DFT results

Task: estimate the DFT (r2SCAN) result for a Ga atom (bonded to 5 O; to 4 O without the defect; 3.24 Å from the defect) at interstitial H (charge -1; as a hydroxyl; nearest metals Zn at 2.3 Å, In at 2.5 Å, In at 2.6 Å, In at 2.7 Å and In at 2.9 Å) in amorphous InGaZnO4 (cooled at 270 K/ps) (remark: such values missed their lab check; a learned potential made the glass; metals trap two of the electrons, and in HSE06 such forms are almost never as stable as charge +1).
Answer: C_Q (e²qQ/h) of ⁷¹Ga -22.9 MHz and asymmetry parameter η of the electric field gradient tensor 0.23

Q: What does DD-PBE0 on HSE06 geometries give for the $\mathrm{O_{i}}$–$\mathrm{Ge_{Si}}$ center in α-quartz silica (P3$_2$21) (charge -1, spin 1/2, about C1 symmetry, nucleus: Si with 5 O at 1.64 to 1.79 Å, 1.7 Å from the atom with the most spin)?
A: The site spin magnetisation (Voronoi-cell integration) is -0.020 electrons.

Q: What does transition-state theory on optB88-vdW//r2SCAN+rVV10 give for tetrakis(dimethylamido)hafnium adsorbed on a-HfO$_2$ with a surface OH coverage of 6.7 per nm² (1.19 nm² cell) (remark: not checked against measurements; includes a rearrangement of the surface; one patch of a glass that a learned potential made)?
A: The Arrhenius E$_a$ for molecular desorption at 250 °C is 1.95 eV, the log10 of the first-order rate constant for molecular desorption in s⁻¹ at 150 °C is 0.4, the log10 of the first-order rate constant for molecular desorption in s⁻¹ at 250 °C is 4.8, the log10 of the first-order rate constant for molecular desorption in s⁻¹ at 350 °C is 7.8 and the log10 of the first-order rate constant for molecular desorption in s⁻¹ at 450 °C is 10.0.